Calculated properties

Compound & Space group & Functional & Remark & Pugh's ratio B/G & Longitudinal sound velocity v$_{L}$ [km s⁻¹] & Sound velocity v$_{T}$ (shear mode) [km s⁻¹] & Average sound velocity [km s⁻¹] & Debye temperature T$_{D}$ [K] & Minimum lattice thermal conductivity κ$_{min}$ [W/(m K)] & measured \\
\hline
Y5Ni2Ga & I4/mcm & r2SCAN & metallic, and in good metals electrons carry most of the heat & 3.48 & 3.94 & 1.80 & 2.03 & 210 & 0.51 & - \\
Tl2Ba2CuO6 & I4/mmm & r2SCAN & - & 2.00 & 4.16 & 2.28 & 2.54 & 300 & 0.76 & Tl2Ba2CuO6 (phase not stated): Debye temperature = 240 K (calorimetric) \\
NiC$_{4}$O$_{4}$·4H$_{2}$O & C2/c, monoclinic & r2SCAN+U+rVV10 & - & 2.91 & 4.77 & 2.31 & 2.60 & 373 & 1.2 & - \\
intermetallic ScZr$_{2}$ & P6/mmm, hexagonal & r2SCAN & metallic, and in good metals electrons carry most of the heat & 1.56 & 5.34 & 3.14 & 3.48 & 364 & 0.80 & - \\
Ga$_{2}$AlAsTe$_{3}$ & Cm, monoclinic & r2SCAN+rVV10 & - & 1.62 & 3.91 & 2.28 & 2.52 & 246 & 0.51 & - \\
scandium zirconium telluride (ScZrTe$_{4}$) & P2/m, monoclinic & r2SCAN+rVV10 & metallic, and in good metals electrons carry most of the heat & 2.01 & 2.91 & 1.59 & 1.78 & 169 & 0.35 & - \\
yttrium bismuth sulfide (Y$_{3}$Bi$_{2}$S) & P-3m1, trigonal & r2SCAN+rVV10 & metallic, and in good metals electrons carry most of the heat & 1.63 & 4.20 & 2.44 & 2.70 & 267 & 0.55 & - \\
intermetallic MnIr$_{5}$ & Amm2, orthorhombic & r2SCAN & metallic, and in good metals electrons carry most of the heat & 2.23 & 5.01 & 2.65 & 2.97 & 366 & 0.99 & - \\